Cu2Sb-type MnAlGe (P4/nmm); HSE; magnetic moment per atom: 1.2 μB per atom [expt.: saturation moment per atom = 0.567 μB (Cu2Sb type, spontaneous moment)]
Sc2InN (Cmcm, No. 63), (001) surface plane, 6.7 Å thin film; r²SCAN; E_vac − E_F: 3.4 eV
CaBi2O4 (R-3m, No. 166), freestanding sheet, 1-layer-thick film; mBEEF; valence band maximum below the vacuum level: 4.8 eV
Ta5Nb2MoC8 (Pm, No. 6); PET-OMAD-S (machine-learned potential); shear sound speed (polycrystalline): 3.365 km s⁻¹; Θ_D (elastic): 499.9 K
Tl2MnSiSe4 (I-42m, No. 121), neutral silicon monovacancy, supercell of 32 atoms; HSE (remark: not the ground state; doubtful); computed widest gap in the density of states around E_F: 0.348 eV
ordered Ta0.5Nb0.5Mo2P3 (P-6m2, No. 187), antimony dopant on a phosphorus site (next to 3 Mo and 3 Ta), 1/18 substitution; optB88-vdW (remark: doubtful: it includes the strain energy of another functional's geometry); substitution energy E_sub: 2.6 eV
MgZn2NiO4 (Cmmm); r²SCAN; bulk modulus: 191 GPa
Fe7Ni2 (P-3m1), (0001) surface, 7.3 Å film; r²SCAN; electronic DOS in a window of about ±0.2 eV centered on the Fermi energy: 0.709 states/eV per atom; near-E_F spin polarization: -54.13 %; maximum local spin moment: 2.994 μ_B
Ta3HfO8 (Pmmm); SevenNet-0 (machine-learned potential); volume: 12 Å³ per atom
LiI (Fm-3m), (110) surface, 8.4 Å film; sX-LDA; computed minimum direct band gap: 4.241 eV [expt.: bulk LiI (rock salt, Fm-3m): band gap = 6.1 eV (mostly low-temperature values)]
LiFeSi2O6 (C2/c, No. 15), (001) surface plane, 9.9 Å thin film; HSE (remark: not the ground state); maximum local spin moment: 4.083 μ_B
BaPdGe2 (R-3m, No. 166), (10-10) surface plane, 12.4 Å thin film; HSE; electronic DOS in a window of about ±0.2 eV centered on the Fermi energy: 0.208 states/eV per atom
Hf5VRu4 (P4/mmm, No. 123); N12 (remark: not the ground state; doubtful); electronic DOS in a window of about ±0.2 eV centered on the Fermi energy: 0.644 states/eV per atom
BaRhPt2Ga4 (R-3m, No. 166), palladium dopant on a rhodium site, 1/4 substitution; GGA-PBEsol; electronic DOS in a window of about ±0.4 eV centered on the Fermi energy: 0.402 states/eV per atom
ordered LiMg0.25Zn0.25Cd0.5As (I-42m, No. 121); GGA-PBEsol; bulk modulus: 53 GPa
ZrI2Cl (Amm2, No. 38), fluorine dopant on a chlorine site, doped with 25% fluorine; vdW-DF3-opt2; computed widest gap in the density of states around E_F: 0.953 eV; computed occupied-unoccupied gap: 0.000 eV